Calculated properties

At the r2SCAN meta-GGA level, triclinic HfWO4 (P-1) shows a magnetization M of 0.00 μB/atom.
At the r2SCAN meta-GGA level, orthorhombic Ti4CuN2 (Cmcm) shows a magnetization M of 0.00 μB/atom.
At the r2SCAN meta-GGA level, CaNi3Ga2 (P63/mmc) shows a magnetization M of 0.00 μB/atom.
According to r2SCAN+U, orthorhombic RbNa2FeO3 (Pnma) has a magnetization M of 0.00 μB/atom.
At the r2SCAN meta-GGA level, cubic Ba6ZrS8 (Fm-3m) shows a magnetization M of 0.00 μB/atom.
At the r2SCAN+U level, orthorhombic Cu2MoO4 (Fddd) shows a magnetization M of 0.00 μB/atom.
At the r2SCAN meta-GGA level, rhombohedral YBi3O6 (R-3) shows a magnetization M of 0.00 μB/atom.
According to r2SCAN meta-GGA, orthorhombic Mg2Fe2O5 (Cmcm) has a magnetization M of 0.00 μB/atom.
According to r2SCAN meta-GGA, Li6CuGa2 (R-3m) has a magnetization M of 0.00 μB/atom.
At the r2SCAN meta-GGA level, Ca4N2BrF (Pm) shows a magnetization M of 0.00 μB/atom.
According to r2SCAN meta-GGA, triclinic MgMoO4 (magnesium molybdate) (P-1) has a magnetization M of 0.00 μB/atom.
At the r2SCAN meta-GGA level, BiBO3 (P21/c) shows a magnetization M of 0.00 μB/atom.
At the r2SCAN meta-GGA level, hexagonal Ta2Fe3Ge (P63/mmc) shows a magnetization M of 0.00 μB/atom.
At the r2SCAN meta-GGA level, BaNd2Mn2O7 (I4/mmm) (remark: 4f moments left out; the magnetic order is undecided) shows a magnetization M of 0.67 μB/atom.
At the r2SCAN meta-GGA level, MgCr2Se4 (Fd-3m) shows a magnetization M of 0.86 μB/atom.
At the r2SCAN+rVV10 level, Hg3CdS4 (I-42m) shows a magnetization M of 0.00 μB/atom.